Formula; Space group; System; Method; Result
Hf4CuZn3; P4/mmm, #123; neutral Cu_Hf (14-fold site), 32-atom cell; DFT-r2SCAN; near-Fermi-level density of states (DOS, window half-width ≈ 0.4 eV) 0.643 states/eV per atom
Ca2BN2F; Pnma, #62; (001) slab, 14.9 Å film; DFT-HSE06; conduction band minimum below the vacuum level 1.73 eV